Within hybrid DFT (HSE06), Fe4Ge2Y (P42/mnm) is found to have a theoretical E_gap of 0.00 eV.
Within PBEsol+DMFT, AgBaCrTe3 (P21/m) is found to have a theoretical E_gap of 0.33 eV.
A (110)-oriented surface of CHf2N (P4/nmm) (6.8-Å-thick slab) was studied in hybrid DFT (HSE06), where its theoretical E_gap equals 0.00 eV.
A (001) film of MgTaGe (about 14 Å thick (on the ordered crystal's own axes)) was studied in HISS, where its theoretical E_gap equals 0.00 eV.
Within DFT-PBEsol, a (001)-oriented surface of CoIr8Rh2 (C2/m) (11.6-Å-thick slab) is found to have a theoretical E_gap of 0.00 eV.
CdSb2Sr2 (Cmc21) was studied in HSE12, where its theoretical E_gap equals 1.42 eV.
The (100) surface of LiBaGaP2 (C2/m) (10.8 Å film) was studied in HSE12, where its theoretical E_gap equals 1.46 eV.
A (11-20)-oriented surface of C2Sc4SeSn (P-6m2) (3.4-Å-thick slab) was studied in DFT-PBEsol, where its theoretical E_gap equals 0.00 eV.